{"compound": "MgO", "space_group": "Fm-3m, cubic", "system": "(Ga_{Mg}–Al_{Mg}) defect complex, ground-state configuration in each charge state", "method": "hybrid DFT (HSE06)", "remark": "not checked against measurements", "change in defect formation energy at -1.5% volumetric strain under hydrostatic deformation, charge state 0 [meV]": 157, "change in defect formation energy at +1.5% volumetric strain under hydrostatic deformation, charge state 0 [meV]": -153, "change in defect formation energy at -2% biaxial strain in the (001) plane, most favorable orientation, charge state 0 [meV]": 258, "change in defect formation energy at +2% biaxial strain in the (001) plane, most favorable orientation, charge state 0 [meV]": -292, "ΔE_form (-1% strain, uniaxial stress ∥ [110], q = 0, most stable orientation) [meV]": 37, "ΔE_form (+1% strain, uniaxial stress ∥ [110], q = 0, most stable orientation) [meV]": -100}
{"compound": "hexagonal La2O3", "system": "(Si_{La}–N_{O}) defect complex, ground-state configuration in each charge state", "method": "hybrid DFT (HSE06)", "remark": "not checked against measurements", "formation energy relative to the unstrained crystal at -1.5% hydrostatic volume strain, charge +2, Fermi energy at the valence band edge [meV]": -28, "formation energy relative to the unstrained crystal at +1.5% hydrostatic volume strain, charge +2, Fermi energy at the valence band edge [meV]": 7, "E_form(ε_biax = -2%) − E_form(ε_biax = 0), (001) plane, q = +2, E_F = E_V [meV]": -315, "E_form(ε_biax = +2%) − E_form(ε_biax = 0), (001) plane, q = +2, E_F = E_V [meV]": 315, "strain-induced shift in formation energy for the lowest-energy defect orientation, uniaxial stress along [100], -1% strain, q = +2, E_F = E_VBM [meV]": -32, "strain-induced shift in formation energy for the lowest-energy defect orientation, uniaxial stress along [100], +1% strain, q = +2, E_F = E_VBM [meV]": -54}